Simulation summary

Calculations on an O atom (neighbours Ga at 1.79 Å (which has 4 O), Zn at 1.90 Å (4 O), In at 2.15 Å (6 O)) in melt-quenched amorphous InGaZnO$_4$ (quench rate 3 K/ps) (defect-free, melt-quenched sample 5) with r2SCAN ΔSCF (remark: not checked against measurements; a learned potential made the glass) yield an O 1s XPS binding energy shift vs. the mean over O atoms in the defect-free film of 0.11 eV.
Calculations on the reaction MoCl5 → MoCl4* + Cl* at a full inhibitor layer of aniline (bound by aniline → C6H6N* + H*; 1.4 per nm²), less one molecule per cell, on dehydrated a-SiO$_2$ (1.4 free OH nm⁻², strained and exposed Si) (at a gas pressure of 10 Pa, in a 1.45 nm² simulation cell) with transition-state theory on HSE06-D3(BJ)//r2SCAN+rVV10 (remark: not checked against measurements; one patch of a glass that a learned potential made; the product can fall back, so it assumes a further step that takes 1 s; the slab has a lower form; with estimated vibrations) yield a log10 of the site-normalized net reaction rate in s⁻¹ at 250 °C, with competing channels neglected of 4.1, a log10 of the site-normalized net reaction rate in s⁻¹ at 400 °C, with competing channels neglected of 1.8 and a log10 of the site-normalized net reaction rate in s⁻¹ at 550 °C, with competing channels neglected of -0.9.